{"compound": "RuSi₂", "space_group": "Fm3̄m, cubic", "method": "LDA", "mean atomic volume [Å^3/atom]": 14.8}
{"compound": "ZnP4", "space_group": "P41212", "system": "+2.4% uniaxial strain along [100], other dimensions held", "method": "PBEsol", "average nearest-neighbor distance [Å]": 2.255, "minimum first-shell coordination distance d_min of Zn [Å]": 2.515, "distance from zinc to the furthest atom in its first coordination sphere [Å]": 2.804}
{"compound": "AlIn₂N₃", "space_group": "P3̄m1, trigonal", "method": "PET-OMAD-S (machine-learned potential)", "Voigt–Reuss–Hill shear modulus [GPa]": 114.8, "E_VRH [GPa]": 286.2, "C11 [GPa]": 349.4, "C12 [GPa]": 132.0, "C13 [GPa]": 80.68, "C33 [GPa]": 411.2}
{"compound": "RbAu3Se2", "space_group": "P-3m1", "system": "+1.5% uniaxial strain along [0001], other dimensions held", "method": "PBE", "average nearest-neighbor distance [Å]": 2.698, "minimum first-shell coordination distance d_min of Se [Å]": 2.474, "distance from selenium to the furthest atom in its first coordination sphere [Å]": 2.474}
{"compound": "PbCl2", "system": "sheet", "method": "LDA", "valence band maximum below the vacuum level [eV]": 7.33}
{"compound": "PbTiO₂S", "space_group": "P4/mmm, tetragonal", "method": "HSE06", "computed minimum direct energy gap [eV]": 0.938}
{"compound": "In₃GaTeSe₃", "space_group": "Pm, monoclinic", "system": "-2.25% biaxial strain in the (001) plane, other dimensions held", "method": "PBE+D3(BJ)", "computed minimum direct energy gap [eV]": 0.458}
{"compound": "Nb3Rh3Co2", "space_group": "Pbam", "method": "PBE", "E_form [eV per atom]": -0.26}